| Crystal | Symmetry | Method | net magnetic moment μ [μ_B/atom] |
|---|---|---|---|
| CoAlO₂(OH)₂ | Pm | r2SCAN+rVV10 | 0.00 |